DFT results

Task: estimate the HSE06 ΔSCF on r2SCAN geometries result for an O atom (neighbours Ga at 1.83 Å (which has 4 O), Zn at 1.92 Å (4 O), Zn at 1.93 Å (4 O)) in amorphous InGaZnO4 cooled from the melt at 3 K/ps (defect-free, quenched sample 1) (remark: not checked against measurements; a learned potential made the glass).
Answer: ΔEB(O 1s) with respect to the pristine-film O average -0.20 eV